Calculated properties

We ran LDA on CGe2Si4Sn [No. 8] (remark: doubtful: it includes the strain energy of another functional's geometry) and found that its energy relative to the composition-weighted average of Si2GeSn and Si2GeC in their Cm forms is 143.4 meV per atom.